Computed values

Al3Ta4V3W6 [Pmm2]
functional: r²SCAN
formation energy per atom: -0.11 eV atom⁻¹